Computed values

At the HSEsol level, ordered Sc₀.₅In₀.₂₅Al₀.₂₅N (space group No. 65) ([100] axis strained uniaxially by +2%) shows a theoretical E_g of 1.93 eV.

At the HSE06@PBE level, AuAlCl4 (space group C2/m) (at 3 GPa) shows a theoretical E_g of 2.84 eV.

According to PBE, W₃NbS₇Se (space group No. 156) (+2% (0001) biaxial strain) has a theoretical E_g of 0.00 eV.

At the HSE03 level, wurtzite GaN (space group P63mc) shows a theoretical E_g of 2.74 eV. In the lab, it shows a band gap of 3.4 eV (hexagonal).

According to PBE+D3(BJ), Ir₃Ni₂Ge₂Si₃ (space group No. 65) has a theoretical E_g of 0.00 eV.

At the HSE06 level, MgCdNF (space group No. 156) shows a theoretical E_g of 0.24 eV.

According to PBE, MgCdZnO₃ (space group No. 8) (+1.5% (001) biaxial strain) has a theoretical E_g of 0.80 eV.

At the HSE06 level, LaGaO3 (space group Imma) (+1.5% uniaxial strain along [001]) shows a theoretical E_g of 4.80 eV. In experiments on unstrained LaGaO3 (orthorhombic perovskite, Pnma), the band gap is 4.4 eV.

At the rVV10 level, BAl₅N₅P (space group No. 156) ([0001] axis strained uniaxially by +0.8%) shows a theoretical E_g of 1.59 eV.

According to GW (G0W0 from PBE), cubic InP (space group No. 216) ([001] axis strained uniaxially by +0.8%) has a theoretical E_g of 1.14 eV. In the lab, unstrained InP (zincblende, F-43m) shows a band gap of 1.34 eV (300 K, direct).

According to PBEsol, MgCd2ZnS4 (space group P3m1) (+1.5% biaxial strain in the (0001) plane, other dimensions held) has a theoretical E_g of 1.48 eV.

According to PBEsol, a 2D sheet of SnGaSbTe₄ has a theoretical E_g of 0.00 eV.

According to rev-vdW-DF2, BaGa₂H₂ (space group No. 164) has a theoretical E_g of 0.00 eV.

According to PW91, Ti₃Co₃Ge₂Si (space group No. 189) has a theoretical E_g of 0.00 eV.

At the HSE06 level, Cr₂SbTe (space group No. 187) (+2.4% equibiaxial strain in (0001), other strain components zero) shows a theoretical E_g of 0.00 eV.

At the r2SCAN level, La₂YLuO₆ (space group No. 6) ([001] axis strained uniaxially by -2%) shows a theoretical E_g of 4.52 eV.

According to PBE, Al₂H₃P₃O₉ (space group No. 176) has a theoretical E_g of 6.26 eV.

According to PBEsol, Sr₂CaTa₃O₉ (space group No. 123) has a theoretical E_g of 0.00 eV.

According to HSE06, ordered Ge₀.₅Si₀.₅O₂ (space group No. 216) has a theoretical E_g of 5.98 eV.

According to r2SCAN, RuIrCu₆Al₈ (space group No. 65) ([100] axis strained uniaxially by +1%) has a theoretical E_g of 0.00 eV.

According to HSE06@PBE, ordered W₀.₂₅Mo₀.₇₅Te₂ (space group No. 25) (+1.6% equibiaxial strain in (010), other strain components zero) has a theoretical E_g of 1.09 eV.

At the PBE+U level, CsCu₃S₂ (space group No. 164) shows a theoretical E_g of 2.16 eV.

According to HSE06@PBE, Si₃N₄ (space group No. 176) (at 15 GPa, initial structure P63) has a theoretical E_g of 5.99 eV. When Si3N4 (amorphous) at ambient pressure is measured, the band gap is 5.0 eV (approximate value).

According to rev-vdW-DF2, WMoO6 (space group P21/m) (-1% uniaxial strain along [001]) has a theoretical E_g of 1.12 eV.